Simulation summary

a single Nb adatom at a B step (with a triangular microfacet) of Al(111) | r²SCAN+rVV10 (remark: this method missed its lab check on barriers; the adatom is metastable, as it's lower once it enters or rearranges the surface; it may sink or react before it hops; the adatom is partly embedded, or the surface buckles under it) | step-edge diffusion barrier (hopping along the step's foot) 0.202 eV
Co monomer at an A step (square microfacet) on Zn(0001) | GGA-PBEsol (remark: the same calculation in r2SCAN+rVV10 missed its lab check on barriers; the adatom is metastable, as it's lower once it enters or rearranges the surface) | step-edge diffusion barrier (hopping along the step's foot) 0.040 eV